When GaCl3 adsorbate on the clean (111) surface of iridium (coverage 0.98 per nm², reacted: split into GaCl2 (on Ir) and Cl (on Ir), 1 Ga-Cl bond opened) is calculated with vdW-DF2 (remark: the same calculation in r2SCAN+rVV10 missed its lab check; counts from the monomer, though the vapour can be largely dimers; other products may be lower), the ΔE_ads, reactive, from the gas phase (exothermic < 0) is -1.56 eV.

We ran vdW-DF2 on clean TiN(100) with adsorbed Cl2 (coverage 0.86 per nm², reacted: split into 2 × Cl (on Ti), 1 Cl-Cl bond opened) (remark: the same calculation in r2SCAN+rVV10 missed its lab check) and found that its ΔE_ads, reactive, from the gas phase (exothermic < 0) is -5.22 eV.

When SnCl4 adsorbate on the clean (111) surface of copper (coverage 1.14 per nm², reacted: split into SnCl2 (on Cu) and 2 × Cl (on Cu), 2 Sn-Cl bonds opened) is calculated with rev-vdW-DF2 (remark: the same calculation in r2SCAN+rVV10 missed its lab check), the ΔE_ads, reactive, from the gas phase (exothermic < 0) is -3.21 eV.

When SF6 adsorbed on Mo(110), with half a layer of O in threefold hollows (2×1) (coverage 0.89 per nm², reacted: split into SF3 (on O) and 3 × F (on Mo), 3 S-F bonds opened) is calculated with vdW-DF2 (remark: not checked against measurements; other products may be lower), the ΔE_ads, reactive, from the gas phase (exothermic < 0) is -5.15 eV.